Calculated properties

Task: estimate the rev-vdW-DF2 with HSE06 band edges result for an Al-on-Ti substitution in anatase (titanium dioxide) (μi = μi(pure element) for every species) (remark: not checked against measurements).
Answer: formation energy with Fermi level in mid gap 1.88 eV and most stable charge with Fermi level in mid gap -1 e

Task: estimate the r²SCAN with HSE06 band edges result for a Sr-on-Si substitution in β-silicon nitride (P6_3/m) (μi = μi(pure element) for every species) (remark: not converged with the cell's size; not checked against measurements).
Answer: formation energy with Fermi level in mid gap 4.58 eV and most stable charge with Fermi level in mid gap -2 e

Task: estimate the rev-vdW-DF2 with HSE06 band edges result for Sn on Sr's site in cubic SrTiO3 (Pm-3m) (with the pure elements as reservoirs) (remark: not checked against measurements).
Answer: formation energy with Fermi level in mid gap 4.31 eV and most stable charge with Fermi level in mid gap 2 e

Q: What does rev-vdW-DF2 with HSE06 band edges give for a Si-on-Mo substitution in 2H-molybdenum ditelluride (μi = μi(pure element) for every species) (remark: not checked against measurements)?
A: The formation energy with Fermi level in mid gap is 2.66 eV and the most stable charge with Fermi level in mid gap is -1 e.

Q: What does HSE06 give for a Ge-on-As substitution in zincblende gallium arsenide (F-43m) (μi = μi(pure element) for every species) (remark: not checked against measurements)?
A: The formation energy with Fermi level in mid gap is 1.15 eV, the most stable charge with Fermi level in mid gap is -1 e, the formation energy with Fermi level at valence band top (charge 0) is 1.65 eV and the formation energy with Fermi level at valence band top (charge -1) is 1.82 eV.

Task: estimate the r²SCAN with HSE06 band edges result for a Ca-on-Dy substitution in cubic dysprosium oxide (8a site, 6-fold coordinated by O, average neighbour distance 2.28 Å, with elemental reservoirs) (remark: the guest's 4f shell is frozen; not checked against measurements).
Answer: formation energy with Fermi level in mid gap 2.37 eV and most stable charge with Fermi level in mid gap -1 e

Q: What does rev-vdW-DF2 with HSE06 band edges give for a Ce-on-Al substitution in α-alumina (μi = μi(pure element) for every species) (remark: not checked against measurements)?
A: The formation energy with Fermi level in mid gap is 3.19 eV and the most stable charge with Fermi level in mid gap is 1 e.

Task: estimate the r²SCAN+rVV10 with HSE06 band edges result for interstitial Ta in alpha-SnO (P4/nmm) (with the pure elements as reservoirs) (remark: an unsure finite-size correction; a lower state may be missing; not checked against measurements).
Answer: formation energy with Fermi level in mid gap 2.03 eV and most stable charge with Fermi level in mid gap 1 e